Simulation summary

Q: What does r2SCAN+rVV10 give for Ta(110) on BeAl2O4(100) (olivine structure)?
A: The equilibrium interfacial distance d$_{0}$ is 2.04 angstrom.

Task: estimate the r2SCAN with hybrid band edges result for a-Be$_{2}$Ta$_{2}$O$_{7}$ on a GaN substrate (remark: a learned potential made the glass; this method failed a lab check: barrier for electrons).
Answer: CBO (Be$_{2}$Ta$_{2}$O$_{7}$ minus GaN) 1.56 eV

Q: What does r2SCAN+rVV10 with HSE06 band edges give for a film of Mg$_{2}$GeO$_{4}$(110) (Fd$\bar{3}$m) on InP(110) (F$\bar{4}$3m)?
A: The VBO (Mg$_{2}$GeO$_{4}$ − InP) is -2.65 eV and the CBO (Mg$_{2}$GeO$_{4}$ − InP) is 1.21 eV.

Task: estimate the DFT-r2SCAN result for ordered ZnTe$_{0.125}$Se$_{0.25}$S$_{0.625}$ (I$\bar{4}$).
Answer: bulk modulus B 70 GPa